Calculated properties

a regular Sn-Al bond with added 2 H near the interface of amorphous Al2O3 on SnO(001) (0.7 Å into the SnO from interface 1) was studied in r2SCAN+rVV10 (remark: one site in one model; the passivant doesn't stay bonded at the defect; the defect moves or rebonds away from this site; not checked against measurements), where its binding energy (positive if bound) relative to 2 separate atoms of interstitial H 5.3 Å into the SnO (Fermi level at the VBM of SnO) equals 2.42 eV, its binding energy (positive if bound) relative to 2 separate atoms of interstitial H 5.3 Å into the SnO (Fermi level at mid-gap of SnO) equals 2.42 eV and its binding energy (positive if bound) relative to 2 separate atoms of interstitial H 5.3 Å into the SnO (Fermi level at the CBM of SnO) equals 2.42 eV.